optB88-vdW//rev-vdW-DF2 gives the reaction Ir(MeCp)(cod)* + O* → Ir(cyclo[C(CH2)CHCHCHCH])(cod)* + OH* on Ir(211) precovered with 7.7 O per nm² (1.82 nm² cell, cod: 1,5-cyclooctadiene) (remark: the same calculation in rev-vdW-DF2 missed its lab check on clean surfaces' barriers; an adsorbed state may be short-lived) a ΔE‡ from the separately adsorbed reactants of 1.18 eV. r²SCAN+rVV10//rev-vdW-DF2 predicts that the reaction Co(Me-amd)2* + H* → Co(Me-amd)* + HMe-amd* on Co/Si-terminated CoSi(100) precovered with 10.2 H per nm² (1.56 nm² cell, HMe-amd: N,N'-dimethylacetamidine, Me-amd: N,N'-dimethylacetamidinate) (remark: the same calculation in rev-vdW-DF2 missed its lab check on clean surfaces' barriers; the energy of spin polarization is rev-vdW-DF2's; a lower minimum lies just before the saddle; DFT didn't follow the whole path; the slab's lower magnetic state isn't used) has a ΔE‡ from the separately adsorbed reactants of 1.35 eV. RPBE//rev-vdW-DF2 gives the reaction Si2H6* + Br* → SiH3SiH2* + HBr* on Mo/Si-terminated tetragonal MoSi2(110) (remark: an adsorbate has partly split) a ΔE‡ from the separately adsorbed reactants of 1.16 eV. r²SCAN+rVV10//rev-vdW-DF2 gives the reaction Zr(CH3O)(MeCp)2(CH3)* + H* → Zr(CH3O)(MeCp)(CH3)* + MeCpH* on Al-terminated D023-ZrAl3(110) (MeCpH: 1-methylcyclopentadiene) (remark: the same calculation in rev-vdW-DF2 missed its lab check; the path may rise further; only an estimate, as no saddle converged) a ΔE‡ from the separately adsorbed reactants of 1.62 eV. RPBE//rev-vdW-DF2 gives the reaction Rh(MeCp)(chd)* + O* → Rh(cyclo[CH2CHCHCHCHCH])(MeCp)* + OH* on Rh(111) precovered with 7.6 O per nm² (1.57 nm² cell, chd: 1,3-cyclohexadiene) (remark: includes a transfer of charge that depends on the cell, and is probably overstated; the layer has a lower arrangement that the search missed; the layer rearranges into a higher form than its reference, and a lower one may exist; the search may have missed a lower arrangement of the layer) a ΔE‡ from the separately adsorbed reactants of 0.64 eV. RPBE//rev-vdW-DF2 gives the HfNCl3 + H → HfNCl2 + HCl reaction with all species adsorbed on Hf/N-terminated HfN(100) (remark: freeing the products takes more than this barrier; a much lower path may exist; the path's real top is probably higher; only an estimate, as no saddle converged; a reactant or product has no intact minimum) a ΔE‡ from the separately adsorbed reactants of 2.79 eV. RPBE//rev-vdW-DF2 gives the reaction MoBr4* + Si* → MoBr3* + SiBr* on Mo(110) precovered with 10.7 Si per nm² (1.12 nm² cell) (remark: an adsorbed state may be short-lived) a ΔE‡ from the separately adsorbed reactants of 0.43 eV. RPBE//rev-vdW-DF2 predicts that the reaction NH3* + Cl* → NH2* + HCl* on Si/Ti-terminated Ti5Si3(0001) (remark: the program warned about an electronic state) has a ΔE‡ from the separately adsorbed reactants of 2.41 eV. optB88-vdW//rev-vdW-DF2 predicts that the reaction Ti(CH3)Cl3* + SiI3* → Ti(CH3)Cl2* + SiClI3* on C49-TiSi2(021) with Si termination (axis convention a < c < b) (remark: the same calculation in rev-vdW-DF2 missed its lab check; an adsorbed state has a lower form, perhaps behind a barrier; the surface itself rearranges; an adsorbate has partly split; DFT didn't follow the whole path) has a ΔE‡ from the separately adsorbed reactants of 0.49 eV. r²SCAN+rVV10//rev-vdW-DF2 gives adsorbed ZrBr2 reacting with adsorbed H to give adsorbed ZrBr plus adsorbed HBr on the ZrSi2(021) surface (axes c < a < b) terminated by Si (remark: the same calculation in rev-vdW-DF2 missed its lab check; only an estimate, as no saddle converged; the top lies below the separated reactants or products) a ΔE‡ from the separately adsorbed reactants of 2.24 eV. rev-vdW-DF2 gives the reaction H2* + I* → HI* + H* on Al-terminated θ-CuAl2(001) precovered with 6.8 I per nm² (1.46 nm² cell) (remark: this method missed its lab check on clean surfaces' barriers; the surface itself rearranges; the path may rise further; only an estimate, as no saddle converged) a ΔE‡ from the separately adsorbed reactants of 0.61 eV and an Ea of the reverse step, with the products adsorbed apart as the reference of 0.50 eV. RPBE//rev-vdW-DF2 gives the reaction Ni(iPr-amd)2* + H* → Ni(iPr-amd)* + HiPr-amd* on Ni/Si-terminated NiSi(111) precovered with 2.6 H per nm² (1.54 nm² cell, HiPr-amd: N,N'-diisopropylacetamidine, iPr-amd: N,N'-diisopropylacetamidinate) (remark: the layer rearranges into a higher form than its reference, and a lower one may exist; a lower path may have been missed) a ΔE‡ from the separately adsorbed reactants of 0.67 eV. rev-vdW-DF2 gives AlH2* + NiCl2* -> AlH2Cl* + NiCl* on Al-terminated Ni2Al3 (10-11) (remark: this method missed its lab check) a ΔE‡ from the separately adsorbed reactants of 0.73 eV. r²SCAN+rVV10//rev-vdW-DF2 predicts that the surface reaction NH3* + O* → NH2* + OH* on the Si-terminated Mo5Si3(110) surface (remark: the same calculation in rev-vdW-DF2 missed its lab check; the barrier may be too low, as DFT didn't follow the whole path) has a ΔE‡ from the separately adsorbed reactants of 0.91 eV. RPBE//rev-vdW-DF2 gives the reaction TaCp2* + H* → Ta(Cp)* + CpH* on Si-terminated TaSi2(10-12) (remark: the saddle is only one stage's, and another may be higher; the barrier may be far too high, as the path may not begin at the reactant's lowest pose; DFT didn't follow the whole path) a ΔE‡ from the separately adsorbed reactants of 1.30 eV.